Computed values

compound	symmetry	method	I-site bond length averaged over the 3 nearest neighbours [Å]
Ca<sub>2</sub>I<sub>6</sub>Pb	No. 12	r²SCAN+rVV10	3.165
BiIS	No. 11	HSE06+D3	3.269